Computed values

amorphous In2O3, O atom (neighbours In at 2.15 Å (which has 5 O), In at 2.22 Å (6 O), In at 2.23 Å (5 O), In at 2.33 Å (6 O)), defect-free, quenched sample 5, 1 eV broadening, energy scale calibrated to ZnO's measured peak | r²SCAN with a full core hole (remark: such values missed their lab check; a learned potential made the glass) | rising-edge energy at 0.25 Mb in the O K-edge absorption spectrum 531.59 eV | center of mass of the O K-edge XAS spectrum between 528 and 548 eV 537.78 eV | O K-edge XANES peak energy (peak 1 of 4) 533.4 eV | O K-edge XAS peak position (peak 2 of 4) 535.8 eV | photon energy at the 3rd of 4 O K-edge absorption maxima 537.7 eV | energy position of peak 4 of 4 in the O K-edge X-ray absorption near-edge structure 540.9 eV
amorphous ternary oxide containing indium and zinc in a mole ratio of 2 to 1, O atom (neighbours Zn at 2.00 Å (which has 4 O), In at 2.07 Å (6 O), In at 2.15 Å (6 O), Zn at 2.16 Å (5 O)), melt-quench model no. 8, without defects, 1 eV smearing, energy calibration from the experimental ZnO peak position | LAK with a full core hole on r²SCAN geometries (remark: such values missed their lab check; a learned potential made the glass) | rising-edge energy at 0.25 Mb in the O K-edge absorption spectrum 531.48 eV | center of mass of the O K-edge XAS spectrum between 528 and 548 eV 538.45 eV | O K-edge XANES peak energy (peak 1 of 3) 534.2 eV | O K-edge XAS peak position (peak 2 of 3) 538.6 eV | photon energy at the 3rd of 3 O K-edge absorption maxima 545.4 eV